Calculated properties

According to CCSD(T)//ωB97X-D3(BJ), the gas-phase dissociative electron attachment e⁻ + Se(NH2)(OtBu) → Se(OtBu)⁻ + NH2 (remark: not checked against measurements) has a 0 K thermochemical threshold energy of 0.73 eV.
According to CCSD(T)//ωB97X-D3(BJ), the gas-phase ion-pair formation e⁻ + CoCp(NH3) → CoCp⁻ + NH3⁺ + e⁻ (remark: not checked against measurements; some of this molecule's thresholds have a large triples correction; a structure keeps a stray imaginary mode) has a 0 K thermochemical threshold energy of 10.77 eV.
According to CCSD(T)//ωB97X-D3(BJ), the gas-phase ion-pair formation e⁻ + Se(NEt2)(OH) → Se(OH)⁻ + NEt2⁺ (rearranged) + e⁻ (remark: not checked against measurements) has a 0 K thermochemical threshold energy of 5.65 eV.
At the PBE0-D3(BJ)//ωB97X-D3(BJ) level, the gas-phase dissociative ionization e⁻ + WCl5(py) → WCl5 + pyridine⁺ + 2 e⁻ (py: pyridine) (remark: not checked against measurements) shows a 0 K thermochemical threshold energy of 10.25 eV.
At the PBE0-D3(BJ)//ωB97X-D3(BJ) level, the gas-phase ion-pair formation e⁻ + CoF(iPr-amd) → CoF⁻ + iPr-amd⁺ (rearranged) + e⁻ (iPr-amd: N,N'-diisopropylacetamidinato) (remark: not checked against measurements) shows a 0 K thermochemical threshold energy of 8.14 eV.
According to CCSD(T)//ωB97X-D3(BJ), the gas-phase dissociative electron attachment e⁻ + Ta(NMe2)2 → Ta(NMe2)⁻ + NMe2 (remark: not checked against measurements) has a 0 K thermochemical threshold energy of 3.76 eV.
According to CCSD(T)//ωB97X-D3(BJ), the gas-phase dissociative electron attachment e⁻ + Nb(vinyl)Cl4 → Nb(vinyl)Cl3⁻ + Cl (remark: not checked against measurements; some of this molecule's thresholds have a large triples correction) has a 0 K thermochemical threshold energy of 0.90 eV.
According to CCSD(T)//ωB97X-D3(BJ), the gas-phase dissociative ionization e⁻ + Si(OH)2(OEt)2 → Si(OH)2(OEt)⁺ + OEt + 2 e⁻ (remark: not checked against measurements; a structure keeps a stray imaginary mode) has a 0 K thermochemical threshold energy of 11.75 eV.
According to B2GP-PLYP-D3(BJ)//ωB97X-D3(BJ), gas-phase EI dissociative ionization Nb(CMe3)F4 + e⁻ → NbF4 + Me3C⁺ + 2 e⁻ (remark: not checked against measurements) has a 0 K thermochemical threshold energy of 8.82 eV.
According to B2GP-PLYP-D3(BJ)//ωB97X-D3(BJ), the gas-phase dissociative ionization e⁻ + Y(NH2)(NEtMe)2 → Y(NEtMe)2 + NH2⁺ + 2 e⁻ (remark: not checked against measurements) has a 0 K thermochemical threshold energy of 15.24 eV.
According to ωB97M-V//ωB97X-D3(BJ), the gas-phase dissociative electron attachment e⁻ + CoFCl(tmeda) → CoF(tmeda) + Cl⁻ (tmeda: tetramethylethylenediamine) (remark: not checked against measurements) has a 0 K thermochemical threshold energy of 0.97 eV.
According to ωB97M-V//ωB97X-D3(BJ), the gas-phase dissociative ionization e⁻ + La(OH)(OiPr)2 → La(OH)(OiPr)⁺ + OiPr + 2 e⁻ (remark: not checked against measurements) has a 0 K thermochemical threshold energy of 9.49 eV.
At the PBE0-D3(BJ)//ωB97X-D3(BJ) level, the gas-phase dissociative electron attachment e⁻ + Co(C2Me2)(CO)2(NO) → Co(C2Me2)(CO)2⁻ + NO (C2Me2: 2-butyne) (remark: not checked against measurements; the double hybrid and the other functionals disagree) shows a 0 K thermochemical threshold energy of -0.33 eV.
At the B2GP-PLYP-D3(BJ)//ωB97X-D3(BJ) level, the gas-phase dissociative electron attachment e⁻ + MnCp(CO)(OH2) → MnCp(CO)⁻ + H2O (remark: not checked against measurements; a ground state's spin is unsure; spin-contaminated) shows a 0 K thermochemical threshold energy of -0.17 eV.
At the CCSD(T)//ωB97X-D3(BJ) level, the gas-phase dissociative electron attachment e⁻ + TeMe(OSiMe3) → Te(OSiMe3) + CH3⁻ (remark: not checked against measurements) shows a 0 K thermochemical threshold energy of 2.18 eV.
According to B2GP-PLYP-D3(BJ)//ωB97X-D3(BJ), the gas-phase dissociative ionization e⁻ + SeCl(NEt2) → SeCl + NEt2⁺ (rearranged) + 2 e⁻ (remark: not checked against measurements) has a 0 K thermochemical threshold energy of 7.42 eV.
At the r2SCAN-D4//ωB97X-D3(BJ) level, the gas-phase dissociative ionization e⁻ + NbCl5(OMe2) → NbCl5 + Me2O⁺ + 2 e⁻ (remark: not checked against measurements) shows a 0 K thermochemical threshold energy of 10.18 eV.
At the B2GP-PLYP-D3(BJ)//ωB97X-D3(BJ) level, the gas-phase dissociative electron attachment e⁻ + SbCl2(OiPr) → SbCl2 + OiPr⁻ (remark: not checked against measurements) shows a 0 K thermochemical threshold energy of 1.50 eV.
At the CCSD(T)//ωB97X-D3(BJ) level, the gas-phase ion-pair formation e⁻ + SeMe(OtBu) → Se(OtBu)⁻ + CH3⁺ + e⁻ (remark: not checked against measurements) shows a 0 K thermochemical threshold energy of 10.49 eV.
According to B2GP-PLYP-D3(BJ)//ωB97X-D3(BJ), the gas-phase dissociative ionization e⁻ + S(NHMe)(NEtMe) → S(NHMe)⁺ + NEtMe + 2 e⁻ (remark: not checked against measurements) has a 0 K thermochemical threshold energy of 10.17 eV.
At the CCSD(T)//ωB97X-D3(BJ) level, the gas-phase dissociative ionization e⁻ + GaMe2(NEtMe) → GaMe2⁺ + NEtMe + 2 e⁻ (remark: not checked against measurements) shows a 0 K thermochemical threshold energy of 9.51 eV.
At the B2GP-PLYP-D3(BJ)//ωB97X-D3(BJ) level, the polar dissociation of an isolated La(NCO)3 molecule to La(NCO)2⁺ and NCO⁻ by electron impact (remark: not checked against measurements) shows a 0 K thermochemical threshold energy of 7.49 eV.
According to PBE0-D3(BJ)//ωB97X-D3(BJ), the gas-phase dissociative electron attachment e⁻ + V(NtBu)Br3 → VBr3 + NtBu⁻ (remark: not checked against measurements; the double hybrid and the other functionals disagree) has a 0 K thermochemical threshold energy of 3.48 eV.
At the B2GP-PLYP-D3(BJ)//ωB97X-D3(BJ) level, the gas-phase ion-pair formation e⁻ + YEt2(OH) → YEt(OH)⁺ (rearranged) + C2H5⁻ + e⁻ (remark: not checked against measurements) shows a 0 K thermochemical threshold energy of 8.34 eV.